[optB88-vdW] TaTcIrAl [P-43m] (remark: doubtful: it includes the strain energy of another functional's geometry): energy relative to the ordered F-43m structure = 25.67 meV per atom
[DFT-HSE06] NaLuRhSb [P-43m] (remark: doubtful: it includes the strain energy of another functional's geometry): energy relative to the ordered F-43m structure = 130.1 meV per atom
[OFR2] AgSnBi [P-43m] (remark: doubtful: it includes the strain energy of another functional's geometry): energy relative to the ordered F-43m structure = -4.571 meV per atom
[MACE-MPA-0 (machine-learned potential)] HfCoPdIn [P4_2/mmc]: energy relative to the ordered F-43m structure = -4.580 meV per atom
[DFT-r2SCAN] ZrRuCoGa [P-42m] (remark: doubtful: it includes the strain energy of another functional's geometry): energy relative to the ordered F-43m structure = -8.054 meV per atom
[RPA@r2SCAN] TaCoSi [P4/nmm]: energy relative to the ordered F-43m structure = 541.5 meV per atom
[DFT-HSE06] MgZrRuRh [P4/nmm] (remark: doubtful: it includes the strain energy of another functional's geometry): energy relative to the ordered F-43m structure = 3.759 meV per atom
[DFT (LDA)] LiScPdGe [P4/nmm] (remark: doubtful: it includes the strain energy of another functional's geometry): energy relative to the ordered F-43m structure = 285.2 meV per atom
[MS-B86bl] NbCoNiAl [P-43m] (remark: doubtful: it includes the strain energy of another functional's geometry): energy relative to the ordered F-43m structure = -31.79 meV per atom
[DFT (LDA)] LiZrPdAl [P4/nmm] (remark: doubtful: it includes the strain energy of another functional's geometry): energy relative to the ordered F-43m structure = 183.9 meV per atom
[MACE-MPA-0 (machine-learned potential)] NaSrHfNbO6 [P4/nmm]: energy relative to the ordered F-43m structure = 14.79 meV per atom
[AM05] WMnFeGa [P-43m]: energy relative to the ordered F-43m structure = 23.12 meV per atom
[RPA@r2SCAN] ZrNH [P4/nmm]: energy relative to the ordered F-43m structure = 207.4 meV per atom